DFT results

Q: What does r²SCAN give for hcp Ni?
A: The length of lattice vector a is 2.441 Å and the lattice parameter c is 4.079 Å.
Experiment gives it a = 2.5, c = 4.09 Å (hexagonal, condensed from nickel vapour).